We ran PET-OMAD-S (machine-learned potential) on niobium molybdenum nitride (NbMoN2) (P-3m1) and found that its energy of formation is -0.89 eV/atom. We ran PET-MAD-S 1.6 (machine-learned potential) on Sn3Si5 (R3m) and found that its energy of formation is 0.15 eV/atom.